Calculated properties

Within PBEsol, CaInBr3 (space group Cmcm) is found to have a calculated bandgap of 2.8 eV. Ag3I4Li (space group I-42m) (under biaxial strain of +3% in the (001) plane, other dimensions fixed) was studied in HISS+SOC, where its calculated bandgap equals 3.2 eV. CdNa2STe (space group P3m1) was studied in r²SCAN, where its calculated bandgap equals 1.9 eV. ordered Sn0.5Ge0.5Te1.75Se0.25 (space group P1) was studied in HISS (remark: doubtful: it relaxed to a cell whose proportions differ from the given one's by over 8%), where its calculated bandgap equals 0.9 eV. Within evGW0@r²SCAN, Ca2SnGeTe4 (space group P2/m) is found to have a calculated bandgap of 1.8 eV. Within HSE06, Br3Cd3Sb (space group Pm) is found to have a calculated bandgap of 1.3 eV. Within HSE06, 2H-molybdenum(IV) telluride (space group P63/mmc) (uniaxial strain ε = +1% along [11-20]) is found to have a calculated bandgap of 1.2 eV. In the lab, unstrained MoTe2 (P63/mmc) shows a band gap of 1.0 eV (indirect, bulk). Within HSE06, MgCd3S3Se (space group P3m1) is found to have a calculated bandgap of 2.0 eV. AlAs2B2Sb (space group Imm2) (same cell size and shape as GaB2As2Sb) was studied in HSE06, where its calculated bandgap equals 0.0 eV. BrCs2KO (space group P4/mmm) was studied in MN12-SX (remark: doubtful: the run may have ended in a false, metastable or unconverged electronic or spin state), where its calculated bandgap equals 0.8 eV. AsNa2S4Sc (space group P2/m) (same cell size and shape as Na2ScSbS4) was studied in RS-DDH, where its calculated bandgap equals 2.2 eV. Within mBEEF, WC-type hafnium monosulfide (biaxially strained by -2.4% in the (11-20) plane) is found to have a calculated bandgap of 0.0 eV. Cd2S3Se3Zn4 (space group P3m1) (biaxially strained by +1% in the (10-10) plane) was studied in HSE06, where its calculated bandgap equals 1.6 eV. Within HSE06, ZrMo3Ge2 (space group I4mm) (on the lattice of ZrTi3Ge2) is found to have a calculated bandgap of 0.0 eV. Within LDA, BeMn3Te4 (space group Cm) is found to have a calculated bandgap of 0.9 eV. Within PBEsol, K2NaH2F (space group Cm) (-2.4% biaxial strain in the (001) plane) is found to have a calculated bandgap of 3.3 eV.